r2SCAN+rVV10 run on ErSCl (Pmmn) (remark: 4f levels left out) finished: calculated direct gap Eg^dir = 3.23 eV
DFT-r2SCAN run on ScAl2CON (R-3m) finished: single-crystal elastic constant C11 = 394 GPa, single-crystal elastic constant C12 = 104 GPa, single-crystal elastic constant C13 = 108 GPa, single-crystal elastic constant C33 = 309 GPa, single-crystal elastic constant C44 = 137 GPa, single-crystal elastic constant C14 = -10.5 GPa
DFT-r2SCAN run on BaH2P2O6·2H2O (C222_1) finished: r2SCAN band gap without spin-orbit coupling = 6.06 eV
DFT-r2SCAN run on TiMo2C2 (C2/c) finished: Ti-site Vzz = -2.48 ×10²¹ V/m², quadrupole asymmetry parameter for titanium = 0.26, unsigned quadrupole coupling constant (QCC) of Ti = 14.8 MHz, frequency of the uppermost Ti NQR line = 3.15 MHz, C-site Vzz = -0.31 ×10²¹ V/m², quadrupole asymmetry parameter for carbon = 0.58
r2SCAN+U run on MgMn4O8 (Pc) finished: bandgap pressure coefficient αP = -7.6 meV/GPa, calculated dE_g/d ln V = 1.02 eV, calculated dE_g^dir/d ln V = 1.03 eV, slope of ln(magnetic moment) vs. ln(volume) = 0.31, bulk modulus = 135 GPa
r2SCAN+rVV10 run on RbAg4Cl7 (Immm) finished: D(EF) = 0.38 per eV per atom
DFT-r2SCAN run on Sc2PdAg (P4/mmm) finished: reflectance at a wavelength of 450 nm = 26 %, reflectance at a wavelength of 550 nm = 35 %, reflectance at a wavelength of 633 nm = 53 %, reflectance at a wavelength of 650 nm = 55 %
DFT-HSE06 run on Ra2CmMoO6 (I4/mmm) finished: calculated energy gap = 1.01 eV